| compound | symmetry | case | method | result |
|---|---|---|---|---|
| (001) MoSiTi surface | #62 | 8.0 Å thick film | HSE06 | average DOS within approximately ±0.2 eV of the Fermi level 0.376 states/eV per atom |
| AgNi5Te8 | #119 | neutral Ag_Te (next to 4 Ni), vs. pure elements, 28 atoms/cell | r2SCAN | defect formation enthalpy ΔHf 1.52 eV |